DFT results

| formula | symmetry | theory | theoretical least direct gap's slope with the logarithm of the volume [eV] |
|---|---|---|---|
| thallium hexachlorostannate (Tl₂SnCl₆) | Fm3̄m | r2SCAN+rVV10 | 1.44 |